- hexagonal Ba2Sr3Si7 (P-62m, #189): DFT (r2SCAN) V/N 26.6 Å^3/atom
- tetragonal Zr4NbN4 (I4/m, #87): DFT (r2SCAN) bare Drude plasma energy 3.61 eV, smallest principal value of unscreened ħω_p 2.73 eV, lowest bulk plasmon energy 15.39 eV, −ε_1/ε_2 at 633 nm 0.20, solar absorptivity of the opaque material 38 %, visible light transmittance of a 10 nm film 23 %
- tetragonal V4Rh4Ir5 (I4/m, #87), Ir-193 Moessbauer spectrometry: DFT (r2SCAN) mean IS (vs. metallic Ir) 1.03 mm/s
- orthorhombic Sr3Ag2O5 (Immm, #71): DFT (r2SCAN) formation enthalpy -1.93 eV/atom
- NASICON-type AgTi2(PO4)3: r2SCAN shifted to the HSE06 gap n(0) 1.86, optical permittivity ε_opt 3.44, 589 nm refractive index 1.91, birefringence in the long-wavelength limit 0.047, refractive-index anisotropy at 589 nm 0.057, Abbe number V_d 21
- La4Ga2N (I4/mmm): DFT (r2SCAN) EFG V_zz (Ga) 1.60 ×10²¹ V/m², EFG asymmetry parameter η at the Ga site 0.00, magnitude of the Ga quadrupole coupling constant 6.60 MHz, highest ν_NQR(Ga) 3.30 MHz, EFG V_zz (N) 3.47 ×10²¹ V/m², EFG asymmetry parameter η at the N site 0.00
- monoclinic VNi2Pt8 (C2/m, #12): DFT (r2SCAN) magnetization M 0.17 Bohr magnetons per atom
- tetragonal LaIrGa6 (P4/mmm, #123): DFT (r2SCAN) ε″ (interband, 0.5 eV) 87, ε″ (interband, 0.75 eV) 54, ε″ (interband, 1 eV) 35, ε″ (interband, 1.25 eV) 23, ε″ (interband, 1.5 eV) 18, ε″ (interband, 2 eV) 19
- monoclinic Ba4B8TeO19 (Cc, #9): DFT (r2SCAN) energy offset between the first and second valence bands 0.00 eV
- tetragonal Y2ScCSb (P4/mmm, #123): DFT (r2SCAN) EFG V_zz (C) -0.22 ×10²¹ V/m², EFG asymmetry parameter η at the C site 0.00, EFG V_zz (Sb) -8.35 ×10²¹ V/m², EFG asymmetry parameter η at the Sb site 0.00, magnitude of the Sb quadrupole coupling constant 110 MHz, highest ν_NQR(Sb) 32.9 MHz
- triclinic FeAl2(PO4)3 (P1, #1): r2SCAN+U ⟨q_Bader⟩(Fe) 1.97 e, ⟨q_Bader⟩(Al) 2.60 e, ⟨q_Bader⟩(P) 3.93 e, ⟨q_Bader⟩(O) -1.58 e
- monoclinic AgCrTiS4 (P2/m, #10): DFT (r2SCAN) per-atom electron population of the occupied Ag(4d) states 9.8, centre of gravity of the occupied Ag 4d states with respect to the top of the valence band -3.69 eV, per-atom electron population of the occupied Cr(3d) states 4.7, centre of gravity of the occupied Cr 3d states with respect to the top of the valence band -2.52 eV, per-atom electron population of the occupied Ti(3d) states 2.6, centre of gravity of the occupied Ti 3d states with respect to the top of the valence band -3.44 eV
- tetragonal YRhIrSi2 (I-4m2, #119): DFT (r2SCAN) theoretical fundamental gap including spin–orbit effects 0.00 eV
- trigonal K3TaCl2F6 (P-3m1, #164): DFT (r2SCAN) r2SCAN-calculated gap in the absence of spin-orbit effects 4.31 eV
- orthorhombic Cs6PoCl4 (Cmcm, #63): r2SCAN+rVV10 Cs–Cl nearest-neighbor distance 3.38 Å, Cs–Po nearest-neighbor distance 3.78 Å
- orthorhombic CaAu4Al (Cmcm, #63): DFT (r2SCAN) ε″ (interband, 3 eV) 4.6, ε″ (interband, 5 eV) 4.8
- Ba2MgAl (Cmcm): DFT (r2SCAN) DOS at E_F 0.65 per eV per atom
- orthorhombic Zr2ZnGa2 (Fdd2, #43): DFT (r2SCAN) ε″ (interband, 0.5 eV) 43, ε″ (interband, 0.75 eV) 26, ε″ (interband, 1 eV) 32, ε″ (interband, 1.25 eV) 28, ε″ (interband, 1.5 eV) 22, ε″ (interband, 2 eV) 17
- tetragonal RbAl(NH2)4 (P4/n, #85): r2SCAN+rVV10 single-crystal elastic constant C11 39.1 GPa, single-crystal elastic constant C12 15.9 GPa, single-crystal elastic constant C13 9.2 GPa, single-crystal elastic constant C33 31.5 GPa, single-crystal elastic constant C44 11.5 GPa, single-crystal elastic constant C66 20.1 GPa
- cubic Li3Bi (Fm-3m): DFT (r2SCAN) electron band mass 0.34 mₑ
- tetragonal LaZn2Ge2 (I4/mmm, #139): DFT (r2SCAN) single-crystal elastic constant C11 149 GPa, single-crystal elastic constant C12 36.1 GPa, single-crystal elastic constant C13 59.9 GPa, single-crystal elastic constant C33 104 GPa, single-crystal elastic constant C44 14.9 GPa, single-crystal elastic constant C66 41.8 GPa
- rhombohedral CsHoS2 (R-3m, #166): r2SCAN+rVV10 Bader volume averaged over Cs sites 34.5 Å^3, Bader volume averaged over Ho sites 15.4 Å^3, Bader volume averaged over S sites 31.5 Å^3
- monoclinic Ba2Sn3Bi2 (C2/m, #12): r2SCAN+rVV10 theoretical fundamental gap including spin–orbit effects 0.00 eV
- orthorhombic K2SnAs2 (Ibam, #72): r2SCAN+rVV10 effective mass of electrons along the crystallographic b axis 1.0 mₑ, electron effective mass along the a axis 1.0 mₑ, conduction-band effective mass along c 1.3 mₑ